DFT results

HSE06 run on O replacing a dangling-bond N atom whose three back-bonds go to Ga, near the HfO2/GaN(0001) interface, HfO2/GaN interface 2, nitrogen-polar (000-1) orientation of the GaN, 1.3 Å into the GaN (remark: one site in one model; not checked against measurements) finished: ΔE_pass vs. O2 and N2 molecules, Fermi level at the GaN midgap (exothermic < 0) = -3.93 eV
HSE06 run on O atom substituting the N of an N dangling bond with two Si back-bonds near the interface of Si2N2O with Si(001), in the amorphous Si2N2O, 0.4 Å away from interface 1 (remark: one site in one model; not checked against measurements) finished: passivation reaction energy (negative = exothermic) with O2 and N2 molecules as reservoirs, E_F at mid-gap of Si = -3.19 eV